Computed values

Within DFT-HSE06, a neutral vacancy on the F sublattice (site 2 of 3) in K3Ag2F7 [No. 68] (pure-element reservoirs, 24-atom supercell) (remark: doubtful: it includes the strain energy of another functional's geometry) is found to have an energy of formation of 2.02 eV.